Compound	Symmetry	Functional	Result
V3Rh5	No. 38	r²SCAN	density 10.24 g/cm³; cohesive energy 5.56 eV/atom
Ca2PN3	Cmc21	GGA-PBE	net moment 0.00 μB/atom
TiRuOsGe	No. 129	GGA-PBE	calculated band gap 0.00 eV
1:2 ordered perovskite Sr3NiTa2O9	-	r²SCAN+U	volume 12.8 Å³/atom
Pb3Zn3WO6(PO4)2	No. 150	HSE	calculated least direct gap 4.62 eV; calculated band gap with spin-orbit coupling 4.42 eV; density 6.66 g/cm³; energy above competing phases -1 meV/atom
BaAg2SiS4	No. 121	r²SCAN	net moment 0.00 μB/atom
Mn2ScMoO6	No. 146	the learned potential PET-OMATPES, at its own relaxed structure and not DFT's	volume in a learned potential, at its own relaxed structure 11.34 Å³ per atom; formation energy in a learned potential, at its own relaxed structures -2.459 eV per atom; energy above rivals in a learned potential, at its own relaxed structures -2 meV per atom
CsZnF3	Pm-3m	PBE0	calculated least direct gap 7.34 eV; density 5.56 g/cm³; energy above competing phases 49 meV/atom
MgAl2SiN4	No. 82	HSE	calculated least direct gap 4.65 eV
Cu2Hg2S3	No. 5	HSE	calculated least direct gap 1.60 eV
indium(III) hydroxide (In(OH)3)	No. 1	r²SCAN+rVV10	volume 9.7 Å³/atom
CaEuAs2	No. 187	r²SCAN	bulk modulus 49 GPa